Computed values

We ran DFT (PBEsol) on CuCaAsF (space group P4/nmm, No. 129) and found that its density of states N(E) averaged over approximately EF ± 0.2 eV is 0.380 states/eV per atom.
We ran SevenNet-l3i5 (machine-learned potential) on Zn3Hg2MgTe6 (space group P3m1, No. 156) and found that its c44 is 12.35 GPa, its isotropic Poisson ratio (VRH) is 0.331, its polycrystalline longitudinal sound velocity is 3.080 km/s, its aggregate shear-wave velocity VS is 1.548 km/s and its θD^el is 161.3 K.
We ran r2SCAN meta-GGA on CuPd2Ta (space group Fmmm, No. 69) (lattice fixed to that of VPd2Cu) and found that its density of states N(E) averaged over approximately EF ± 0.4 eV is 0.513 states/eV per atom.
We ran DFT (PBEsol) on Ir8Li3CuGe4 (space group I4/mmm) and found that its c33 is 331.4 GPa, its c44 is 77.15 GPa, its isotropic Poisson ratio (VRH) is 0.305, its polycrystalline longitudinal sound velocity is 4.634 km/s, its aggregate shear-wave velocity VS is 2.456 km/s and its θD^el is 348.0 K.
We ran DFT (PBEsol) on Ir2Mo5Ti (space group P-4m2, No. 115) (uniaxial strain ∥ [100]: +4.5%) and found that its volume is 15.4 A^3/atom.
When L12 Mn3Ge (space group Pm-3m) is calculated with DFT-LDA, the volume is 11.3 A^3/atom.
We ran rev-vdW-DF2 on vacancy-ordered double perovskite PdRb2Br6 and found that its crystal density is 4.540 g/cm^3, its mean NN distance is 2.757 angstrom, its lattice parameter a is 10.35 angstrom and its average of the 6 shortest interatomic distances from the Rb site is 3.659 angstrom. When it is measured, a = 10.25 Å (K2PtCl6 type).
We ran PBEsol+D3 on Xe (space group P63/mmc, No. 194) (pressurized to 8 GPa) and found that its volume is 35.2 A^3/atom.
We ran PBEsol+SOC on TaAg2Cu (space group P4/mmm) and found that its density of states N(E) averaged over approximately EF ± 0.2 eV is 0.557 states/eV per atom and its average electron speed at the Fermi level is 5.170 10⁵ m/s.
We ran HISS on GaSeS (space group P1, No. 1) and found that its electron band mass is 0.30 m₀.
We ran r2SCAN meta-GGA on Bi2UO6 (space group P-3m1, No. 164) ((0001) biaxial strain, ε = +1%) and found that its reciprocal of the direction-averaged inverse hole effective mass is 1.504 m₀, its strain-induced change in total energy is 2.151 meV/atom and its half-trace of the in-plane stress tensor (compression negative) is 2.446 GPa.
When AlHgSbS (space group R3m, No. 160) is calculated with PET-OMat-S (machine-learned potential), the formation enthalpy is -0.26 eV per atom.
We ran LDA+U on K2H4CoTe2O10 (space group P-1, No. 2) and found that its maximum local spin moment is 2.629 Bohr magnetons.
When YScAu2Si2 (space group P3m1) is calculated with MS-PBEl (remark: doubtful: the average over energy may be far from the value at the Fermi level itself, and can even change the other way), the density of states N(E) averaged over approximately EF ± 0.2 eV is 0.470 states/eV per atom.
We ran DFT-LDA on Sb2STe2 (space group Cm, No. 8) and found that its volume is 27.9 A^3/atom.
When AuLiH2 (space group R-3m, No. 166) is calculated with DFT (PBEsol), the lowest zone-centre optic mode frequency (negative when imaginary) is 239.7 cm⁻¹.
When IrUGe2 (space group Immm, No. 71) is calculated with PBEsol+SOC (remark: doubtful), the density of states N(E) averaged over approximately EF ± 0.4 eV is 1.409 states/eV per atom, the maximum local spin moment is 1.557 Bohr magnetons and the max. abs. orbital moment on a single atom is 2.426 Bohr magnetons.
When WCuNi6 (space group P4/mmm) is calculated with AM05 (remark: doubtful: it includes the strain energy of another functional's geometry), the formation enthalpy is -0.09 eV per atom.
When CaSeO3 (space group P21/c, No. 14) is calculated with GW (G0W0 from PBEsol), the calculated minimum direct band gap is 6.583 eV.
When Hg2Mg2S3Se (space group R3m, No. 160) is calculated with HSE06 hybrid DFT, the crystal density is 5.163 g/cm^3, the mean NN distance is 2.508 angstrom, the lattice parameter a is 4.149 angstrom, the c is 40.44 angstrom and the average of the 4 shortest interatomic distances from the Hg site is 2.585 angstrom.
We ran DFT (PBEsol) on ZnAgCr4O8 (space group F-43m, No. 216) and found that its magnetization M is 0.79 μB/atom.
When FeZn12 (space group Im-3) is calculated with r2SCAN meta-GGA, the volume is 14.5 A^3/atom.
We ran DFT (PBEsol) on Pb7Si2C3 (space group Cm, No. 8) and found that its density of states N(E) averaged over approximately EF ± 0.4 eV is 0.325 states/eV per atom.
When Cu4LiS4 (space group P-3m1, No. 164) is calculated with PET-OMat-S (machine-learned potential), the K0 is 52 GPa.